| crystal | space group | system | functional | ionization potential (IP) [eV] |
|---|---|---|---|---|
| CuBiS$_2$ (copper bismuth sulfide) | Fdd2 | (100) face, 7.6 Å film | HISS | 5.0 |
| FrCuAs (francium copper arsenide) | C2/m | (010) face, 6.2 Å film | r²SCAN+D3(BJ)-ATM+SOC | 3.1 |